formula & symmetry & system & method & remark & electron affinity (EA) [eV] \\
\hline
Rb$_{2}$CdF$_{4}$(001) slab & I4/mmm & 13.8-Å-thick slab & HSE06 & - & 1.18 \\
Ba$_{2}$Y$_{2}$Ge$_{2}$O(100) slab & I4/mmm & 4.6-Å-thick slab & r2SCAN+D3(BJ) & - & 1.90 \\
BaAl2S4 & - & (100) film, about 8 Å thick (on the ordered crystal's own axes), with Te for the outermost S & vdW-DF-cx & - & 3.25 \\
In4GaAs4Sb & Imm2 & (100) surface, 8.6 Å film & HSE06 & - & 3.84 \\
SrZnO$_{2}$(010) slab & Pnma & 5.0-Å-thick slab & PBEsol & - & 2.92 \\
LiZnPO$_{4}$(100) slab & I$\bar{4}$ & 11.8-Å-thick slab & vdW-DF3-opt1 & - & 4.02 \\
TlInF3 & C2/m & (110) surface, 16.7 Å film & r2SCAN+SOC & - & 3.29 \\
Al$_{2}$Si$_{2}$O$_{7}$(010) slab & C2/m & 12.2-Å-thick slab & vdW-DF3-opt2 & - & 3.19 \\
MgCd4O5 & - & (001) film, about 9 Å thick, with Ca for the outermost Cd & r2SCAN & - & 1.94 \\
BiSbSe2Te & P21/m & sheet, 2 layers & TM & - & 4.63 \\
HfGeSi$_{2}$O$_{8}$(100) slab & Cmm2 & 9.2-Å-thick slab & r2SCAN & - & 5.62 \\
Tl$_{2}$PdHgCl$_{6}$(010) slab & C2/m & 10.2-Å-thick slab & r2SCAN & - & 4.96 \\
SrAgBiSe$_{3}$(010) slab & P2$_{1}$/m & 6.3-Å-thick slab & LDA & - & 4.06 \\
Ca3N2 & R-3c & (10-10) surface, 5.3 Å film & r2SCAN & - & 2.30 \\
Hg$_{4}$ZnSe$_{2}$Te$_{3}$(100) slab & Imm2 & 8.9-Å-thick slab & HSE06 & - & 4.25 \\
InSb5Se4Te5 & - & sheet & optB88-vdW & doubtful & 4.57 \\
Ag$_{2}$SnS$_{2}$Te(100) slab & Cmc2$_{1}$ & 12.3-Å-thick slab & r2SCAN & - & 4.14 \\
pyrite-type SnN$_{2}$(001) slab & - & 7.6-Å-thick slab & PBEsol & - & 3.92 \\
Ba$_{2}$MgAsSb(100) slab & Cmc2$_{1}$ & 7.1-Å-thick slab & SG4 & - & 2.98 \\
K2CdGeSe4 & I-42m & (100) surface, 11.9 Å film & HSE06 & - & 3.33 \\
PbCuF$_{4}$(010) slab & C2/m & 8.6-Å-thick slab & LDA+U & - & 6.67 \\
InGa$_{4}$As$_{2}$Sb$_{3}$(11$\bar{2}$0) slab & R3m & 8.5-Å-thick slab & HSE06 & - & 3.70 \\
CsAlH$_{2}$(100) slab & Cmcm & 11.9-Å-thick slab & N12-SX & - & 1.48 \\
Ag$_{2}$HgI$_{4}$(101) slab & I$\bar{4}$2m & 11.3-Å-thick slab & r2SCAN & - & 4.21 \\